Computed values

With r2SCAN, we obtain for a neutral missing As atom (site 3 of 5) in Ga$_4$BAs$_5$ (space group R3m) (70-site supercell, all Δμ = 0 relative to the elemental phases) a formation enthalpy of 3.40 eV.

Calculations on Ru$_2$IrSi$_3$ (ruthenium iridium silicide) (space group P4/mmm) with PET-OMAD-S (machine-learned potential) yield a minimum optical phonon frequency ω$_{min}$ at the Γ point (imaginary modes negative) of 77.07 cm⁻¹.

Calculations on intermetallic Mn$_2$Fe$_2$Co$_3$Ni$_9$ (space group Pmm2) with r2SCAN+rVV10 yield a formation energy per atom of -0.14 eV atom⁻¹.

With r2SCAN, we obtain for a Mo atom occupying a W lattice site in BaW$_4$O$_{12}$ (barium tungsten oxide) (space group Im$\bar{3}$m) (1 out of 8) (remark: doubtful) an energy of substitution of 0.78 eV.